O5Sc2Si [I41/amd, #141]
functional: GGA-PBEsol
average volume per atom: 12 Å^3/atom

Ge4PdPt2 [R-3m, #166], (10-11) facet, 10.2 Å film
functional: r²SCAN
workfunction: 4.8 eV

SbSe2, Te_{Se} defect (3-fold site) in a sheet, 1 in 48
functional: mBEEF
electron affinity: 4.1 eV

CoNiTiZn [F-43m, #216]
functional: LDA
DOS near E_F (about ±0.2 eV): 0.885 states/eV per atom
⟨v_F⟩: 2.726 10⁵ m/s

Po2SeTl6 [C2/m, #12], (001) facet, 8.2 Å film
functional: GGA-PBEsol
average nearest-neighbor distance: 3.086 Å
slab thickness between the outermost nuclei: 5.765 Å
separation of the closest pair of atoms: 3.005 Å

Ba2SrZn [P4/mmm, #123], neutral Sr_{Ba} defect, 32-atom cell
functional: v2-sregTM
DOS near E_F (about ±0.4 eV): 1.141 states/eV per atom

InSb2Se [R3m, #160]
functional: rVV10
average volume per atom: 30 Å^3/atom

SSb2Se2 [R3m, #160], two-dimensional (2D) nanosheet, 1 layer
functional: rVV10
E_form: -0.2 eV atom⁻¹

CdHgMgS3 [P3m1, #156], Ga_{Hg} defect (site 2 of 2), 1 in 6
functional: r²SCAN
unit cell dimension a: 4.128 Å
cell length c: 19.96 Å
doped-site bond distance d_avg, averaged over the 4 nearest neighbours: 2.305 Å
atomic volume change ΔΩ/Ω_0: -0.501 %

Cl6CsRe [R-3, #148], (11-20) facet, 4.7 Å film
functional: HSE12s
highest spin moment of any atom: 1.433 μ_B

AgZn6Zr2 [P6/mmm, #191], neutral V_{Zr} defect, 27-atom cell, from the pure elements
functional: r²SCAN
defect formation energy: 2.5 eV

CuNiRuTa [Pmmm, #47]
functional: GGA-PBEsol
unit cell dimension a: 3.503 Å
b lattice parameter: 3.769 Å
cell length c: 3.945 Å